We ran RPBE//rev-vdW-DF2 on the CO adlayer on the Si-terminated HfSi(210) surface (b < c < a) (periodic surface cell of 1.07 square nanometres) (remark: not checked against measurements) and found that its average E_ads at 0.9 adsorbates/nm², negative for exothermic adsorption is -0.82 eV, its average E_ads at 3.7 adsorbates/nm², negative for exothermic adsorption is -0.77 eV, its average E_ads at 5.6 adsorbates/nm², negative for exothermic adsorption is -0.91 eV, its average E_ads at 7.5 adsorbates/nm², negative for exothermic adsorption is -0.86 eV, its average E_ads at 9.4 adsorbates/nm², negative for exothermic adsorption is -0.69 eV and its average E_ads at 11.2 adsorbates/nm², negative for exothermic adsorption is -0.51 eV. When NO adlayer on the Al-terminated θ-CuAl2(001) surface (periodic surface cell of 1.46 square nanometres) is calculated with r2SCAN+rVV10//rev-vdW-DF2 (remark: not checked against measurements; at best metastable in rev-vdW-DF2), the average E_ads at 0.7 adsorbates/nm², negative for exothermic adsorption is -3.43 eV. We ran rev-vdW-DF2 on an adlayer of CH3 on Cu(111) (0.9 nm² cell) (remark: a forced packing, past saturation) and found that its average E_ads at 12.2 adsorbates/nm², negative for exothermic adsorption is -0.87 eV. We ran RPBE//rev-vdW-DF2 on CO adsorbed on Mo(111) (periodic surface cell of 1.2 square nanometres) (remark: the surface itself rearranges; at best metastable in rev-vdW-DF2; lies above a mixture of thinner and denser layers in rev-vdW-DF2) and found that its average E_ads at 18.3 adsorbates/nm², negative for exothermic adsorption is -0.33 eV. We ran r2SCAN+rVV10//rev-vdW-DF2 on CH3 on CoSi2(110) with mixed Co/Si termination (periodic surface cell of 1.21 square nanometres) (remark: not checked against measurements) and found that its average E_ads at 0.8 adsorbates/nm², negative for exothermic adsorption is -2.22 eV, its average E_ads at 3.3 adsorbates/nm², negative for exothermic adsorption is -2.33 eV, its average E_ads at 4.9 adsorbates/nm², negative for exothermic adsorption is -2.33 eV, its average E_ads at 6.6 adsorbates/nm², negative for exothermic adsorption is -2.21 eV, its average E_ads at 8.2 adsorbates/nm², negative for exothermic adsorption is -2.12 eV and its average E_ads at 9.9 adsorbates/nm², negative for exothermic adsorption is -1.95 eV. When an adsorbed layer of CO on Al-terminated Al3Ti(110) (periodic surface cell of 1.4 square nanometres) is calculated with optB88-vdW//rev-vdW-DF2 (remark: not checked against measurements; the surface itself rearranges; at best metastable in rev-vdW-DF2; a forced packing, past saturation), the average E_ads at 15.0 adsorbates/nm², negative for exothermic adsorption is -0.65 eV. When C2H4 on RhAl(110) with mixed Al/Rh termination (periodic surface cell of 1.01 square nanometres) is calculated with rev-vdW-DF2 (remark: not checked against measurements), the average E_ads at 1.0 adsorbates/nm², negative for exothermic adsorption is -1.10 eV, the average E_ads at 2.0 adsorbates/nm², negative for exothermic adsorption is -1.11 eV, the average E_ads at 3.0 adsorbates/nm², negative for exothermic adsorption is -1.04 eV, the average E_ads at 4.0 adsorbates/nm², negative for exothermic adsorption is -0.98 eV, the average E_ads at 4.9 adsorbates/nm², negative for exothermic adsorption is -0.88 eV and the average E_ads at 5.9 adsorbates/nm², negative for exothermic adsorption is -0.84 eV. When an adsorbed layer of NO on Al-terminated Al3Ta(110) (periodic surface cell of 1.4 square nanometres) is calculated with optB88-vdW//rev-vdW-DF2 (remark: not checked against measurements; at best metastable in rev-vdW-DF2), the average E_ads at 2.9 adsorbates/nm², negative for exothermic adsorption is -2.71 eV. We ran RPBE//rev-vdW-DF2 on NO adsorbed on Rh(111) (periodic surface cell of 1.01 square nanometres) and found that its average E_ads at 12.9 adsorbates/nm², negative for exothermic adsorption is -1.44 eV and its average E_ads at 15.9 adsorbates/nm², negative for exothermic adsorption is -0.97 eV. We ran r2SCAN+rVV10//rev-vdW-DF2 on CH2CHCHCH2 adsorbed on Ir(211) (periodic surface cell of 1.09 square nanometres) and found that its average E_ads at 0.9 adsorbates/nm², negative for exothermic adsorption is -3.80 eV, its average E_ads at 1.8 adsorbates/nm², negative for exothermic adsorption is -3.75 eV, its average E_ads at 2.7 adsorbates/nm², negative for exothermic adsorption is -3.32 eV and its average E_ads at 3.7 adsorbates/nm², negative for exothermic adsorption is -2.83 eV. When CH3 on CoAl(110) with mixed Al/Co termination (periodic surface cell of 0.91 square nanometres) is calculated with rev-vdW-DF2 (remark: not checked against measurements; a forced packing, past saturation), the average E_ads at 13.2 adsorbates/nm², negative for exothermic adsorption is -1.11 eV. We ran optB88-vdW//rev-vdW-DF2 on a C6H8 (1,3-cyclohexadiene) adlayer on Ru(0001) (1.59 nm² cell, chd: 1,3-cyclohexadiene) (remark: not checked against measurements; at best metastable in rev-vdW-DF2; a forced packing, past saturation) and found that its average E_ads at 5.0 adsorbates/nm², negative for exothermic adsorption is -0.41 eV.